First-principles data

Compound, Space group, System, Functional, Electron affinity [eV]
Zn3CdS4, R3m, "(11-20)-oriented surface, 5.8 Å film", DFT (LDA), 3.99